Calculated properties

compound  case  functional  remark  d_max(Ni-C) within the adsorbate [angstrom]  length of the C–C bond in the adsorbed state [angstrom]
Ni(CH2CHCH2)2 adsorbed on Al/Ni-terminated NiAl(110) precovered with 5.3 C2H5 per nm²  0.94 nm² cell  rev-vdW-DF2  the layer has a lower arrangement that the search missed  2.02  1.42